Computed values

[PBE] MnFeAlSb (P2_1, no. 4), uniaxially strained by -1.5% along [001]: a = 4.893 angstrom, unit cell dimension b = 4.956 angstrom, c lattice constant = 4.838 angstrom, mass per unit volume = 7.345 g/cm^3, average nearest-neighbour interatomic distance = 2.514 angstrom, shortest Al–neighbor distance in the first coordination shell = 2.473 angstrom
[WC] α-nickel monosulfide (P6_3/mmc, no. 194): density of states within about 0.2 eV of the Fermi energy = 0.661 states/eV per atom, average electron speed at the Fermi level = 3.341 10⁵ m/s
[PBE+D3(BJ)] BiSb3Se3Te3, sheet, +1% in-plane uniaxial strain perpendicular to the shortest lattice vector: E_strain = 0.558 meV/atom, uniaxial stress as force per unit width (positive for tension) = 0.592 N/m
[MACE-MPA-0 (machine-learned potential)] KLaHfO4 (P4/nmm): second-order elastic constant C44 = 29.92 GPa, Poisson's ratio ν_H in the Hill approximation = 0.284, polycrystalline longitudinal sound velocity = 4.585 km s⁻¹, aggregate shear-wave velocity V_S = 2.517 km s⁻¹, Θ_D (elastic) = 330.4 K